Q: What does r2SCAN+rVV10 give for tetragonal Sr₂CrNbO₆ (I4/m)?
A: The largest atomic moment is 2.30 μB, the magnetisation is 0.00 T and the lead of parallel spins over the best other order is -39 meV per magnetic atom.

Task: estimate the r²SCAN result for monoclinic CsRuSe₂ (C2/m).
Answer: largest atomic moment 1.11 μB, magnetisation 0.00 T and lead of parallel spins over the best other order -36 meV per magnetic atom

Q: What does r²SCAN give for triclinic K₂PtCr₉S₁₆ (P1̄)?
A: The largest atomic moment is 2.80 μB, the magnetisation is 0.00 T and the lead of parallel spins over the best other order is -12.3 meV per magnetic atom.

Task: estimate the r2SCAN+U result for rhombohedral Pb₂NiTeO₆ (R3̄).
Answer: largest atomic moment 1.72 μB, magnetisation 0.00 T and lead of parallel spins over the best other order -18 meV per magnetic atom

Task: estimate the r2SCAN+U result for Pb2FeOsO6 (P-1).
Answer: largest atomic moment 3.95 μB, magnetisation 0.00 T and lead of parallel spins over the best other order -125 meV per magnetic atom

Q: What does r2SCAN+rVV10 give for monoclinic LaMn₂O₅(OH) (Cm)?
A: The largest atomic moment is 2.40 μB, the magnetisation is 0.00 T and the lead of parallel spins over the best other order is -40.5 meV per magnetic atom.

Q: What does r2SCAN+U give for orthorhombic Be₂MnI₆ (Ibam)?
A: The largest atomic moment is 4.46 μB, the magnetisation is 0.00 T and the lead of parallel spins over the best other order is -100 meV per magnetic atom.

Task: estimate the r²SCAN result for orthorhombic Mn₂PdO₄ (Imma).
Answer: largest atomic moment 3.79 μB, magnetisation 0.90 T, size of the spin polarisation at Fermi level 12 % and lead of parallel spins over the best other order 21 meV per magnetic atom

Task: estimate the r2SCAN+U result for NaTi2MoO6 (Cm).
Answer: largest atomic moment 1.65 μB, magnetisation 0.26 T and lead of parallel spins over the best other order 0.0 meV per magnetic atom

Q: What does r²SCAN give for YFe5PS3 (Pm) (remark: the magnetic order is undecided)?
A: The largest atomic moment is 2.96 μB, the magnetisation is 0.00 T, the size of the spin polarisation at Fermi level is 0.0 % and the lead of parallel spins over the best other order is -2.2 meV per magnetic atom.

Task: estimate the r²SCAN result for LiCrVF6 (P-31c).
Answer: largest atomic moment 2.59 μB, magnetisation 0.73 T and lead of parallel spins over the best other order 13 meV per magnetic atom

Q: What does r²SCAN give for ThCrP (P4/nmm)?
A: The largest atomic moment is 3.16 μB, the magnetisation is 0.00 T, the size of the spin polarisation at Fermi level is 0.0 % and the lead of parallel spins over the best other order is -299 meV per magnetic atom.